Relaxed structures from a DFT study of these cases:
- methoxo(methyl)bis(methylcyclopentadienyl)hafnium adsorbed on Ru(0001), with a quarter layer of O in hcp hollows (2×2)
- the reaction Hf(MeCp)2Me(OMe) → Hf(MeCp)2(OMe)* + Me* (Hf(MeCp)2Me(OMe) = methoxo(methyl)bis(methylcyclopentadienyl)hafnium) on Ru(0001), with a quarter layer of O in hcp hollows (2×2)
- the reaction Hf(MeCp)2Me(OMe) → Hf(MeCp)2Me* + OMe* (Hf(MeCp)2Me(OMe) = methoxo(methyl)bis(methylcyclopentadienyl)hafnium) on Ru(0001), with a quarter layer of O in hcp hollows (2×2)

They can include metastable forms and reference structures, such as a clean host or a free molecule. Learned potentials proposed many of the starting structures, and made any amorphous part.

A slab (C14H20HfO5Ru64), relaxed in r2SCAN+rVV10 with the first 32 atoms held:
104
Lattice="10.788 0 0 -5.394 9.3427 0 0 0 30" pbc="T T F"
Ru 0 1.557 6
Ru 2.697 1.557 6
Ru 5.394 1.557 6
Ru 8.091 1.557 6
Ru -1.348 3.893 6
Ru 1.348 3.893 6
Ru 4.045 3.893 6
Ru 6.743 3.893 6
Ru -2.697 6.228 6
Ru 0 6.228 6
Ru 2.697 6.228 6
Ru 5.394 6.228 6
Ru -4.045 8.564 6
Ru -1.348 8.564 6
Ru 1.348 8.564 6
Ru 4.045 8.564 6
Ru 1.348 0.779 8.126
Ru 4.045 0.779 8.126
Ru 6.743 0.779 8.126
Ru 9.44 0.779 8.126
Ru 0 3.114 8.126
Ru 2.697 3.114 8.126
Ru 5.394 3.114 8.126
Ru 8.091 3.114 8.126
Ru -1.348 5.45 8.126
Ru 1.348 5.45 8.126
Ru 4.045 5.45 8.126
Ru 6.743 5.45 8.126
Ru -2.697 7.786 8.126
Ru 0 7.786 8.126
Ru 2.697 7.786 8.126
Ru 5.394 7.786 8.126
Ru -0.012 1.557 10.236
Ru 5.396 1.559 10.22
Ru -2.703 6.228 10.211
Ru 2.69 6.238 10.221
Ru 2.704 1.535 10.261
Ru 8.102 1.53 10.29
Ru -1.332 3.907 10.27
Ru 1.329 3.915 10.269
Ru 4.062 3.908 10.287
Ru 6.712 3.908 10.28
Ru -0.002 6.199 10.267
Ru 5.386 6.204 10.283
Ru -4.028 8.574 10.261
Ru -1.372 8.58 10.259
Ru 1.377 8.585 10.264
Ru 4.026 8.59 10.284
Ru 1.444 0.72 12.324
Ru 6.792 0.726 12.344
Ru 2.679 3.104 12.308
Ru 8.083 3.122 12.301
Ru 0.001 3.23 12.334
Ru -0.006 7.784 12.258
Ru 5.394 7.792 12.276
Ru -2.694 7.873 12.346
Ru 3.971 0.718 12.354
Ru 5.385 3.212 12.366
Ru -1.275 5.416 12.353
Ru 1.257 5.418 12.364
Ru 4.119 5.413 12.377
Ru 6.646 5.416 12.361
Ru 2.679 7.861 12.351
Ru 9.333 0.706 12.558
O 5.382 1.567 13.502
O -2.698 6.232 13.502
O 2.682 6.221 13.515
O 0.136 1.633 13.567
H 8.003 2.643 14.283
H 2.637 1.84 14.415
H 1.763 3.436 14.488
O 9.157 0.624 14.738
H 7.654 4.342 14.848
H -3.901 7.999 14.785
H -0.311 4.621 15.046
H 3.82 0.083 15.143
H 7.117 0.514 15.113
C 2.121 2.565 15.066
H 2.567 8.298 15.056
C 7.853 3.32 15.169
C 8.057 0.006 15.365
H 6.954 2.921 15.641
C -4.15 8.505 15.707
Hf 0.135 1.499 15.765
H 2.858 2.933 15.786
C -0.541 3.97 15.88
C -1.745 3.259 16.052
H 4.566 7.812 16.083
C 3.59 0.131 16.211
C 5.421 8.382 16.412
H 8.178 0.027 16.454
C -3.261 9.303 16.47
H 3.975 1.073 16.602
H -1.258 8.656 16.692
C 0.302 3.707 16.99
H 1.283 4.124 17.147
C 9.166 2.506 17.251
C 1.423 0.39 17.613
C -5.27 9.149 17.587
H 8.397 1.88 17.677
C -0.378 2.825 17.848
H 4.754 9.261 18.341
H 1.833 1.006 18.4
H -0.015 2.448 18.79
